Computed values

monoclinic MoV8Hf3 (Cm, No. 8), neutral vanadium monovacancy (site 2 of 4), 36 atoms per supercell by DFT (r2SCAN) → density of states within about 0.4 eV of the Fermi level 1.342 states/eV per atom